Computed values

KNaGdNbO5 in P4/nmm, (112) surface
functional: r2SCAN meta-GGA
surface energy: 0.72 J/m2